Simulation summary

* cubic zinc telluride, temperature: 300: r²SCAN+rVV10 c-axis κ_lat at 300 K from first-principles Boltzmann transport (r²SCAN) 20.55 W/mK; vs observed: thermal conductivity = 0.18 W/(cm K) (cubic, 300 K)
* lithium oxybromide antiperovskite, temperature: 300: DFT-r2SCAN c-axis κ_lat at 300 K from first-principles Boltzmann transport (r²SCAN) 5.10 W/mK
* ThTiO₄ in I4₁/a, temperature: 300: DFT-r2SCAN c-axis κ_lat at 300 K from first-principles Boltzmann transport (r²SCAN) 5.42 W/mK
* CdAl₄As₄Se in Imm2, temperature: 300: DFT-r2SCAN c-axis κ_lat at 300 K from first-principles Boltzmann transport (r²SCAN) 12.79 W/mK
* zinc-blende CdSe in F-43m, temperature: 300, grain: 20: DFT-r2SCAN c-axis κ_lat at 300 K from first-principles Boltzmann transport (r²SCAN) 8.21 W/mK; vs observed: CdSe (hexagonal, point group 6mm, P63mc): thermal conductivity = 6.9 W/(m K) (single crystal, along c, 293 K)
* AgMg₂InSe₄ in Pmn2₁, temperature: 300: DFT-r2SCAN c-axis κ_lat at 300 K from first-principles Boltzmann transport (r²SCAN) 1.79 W/mK
* Ca₂Ge₃O₈ in C2/m, temperature: 300: DFT-r2SCAN c-axis κ_lat at 300 K from first-principles Boltzmann transport (r²SCAN) 10.11 W/mK
* CuBeGaSe₃ in C222₁, temperature: 300: DFT-r2SCAN c-axis κ_lat at 300 K from first-principles Boltzmann transport (r²SCAN) 10.69 W/mK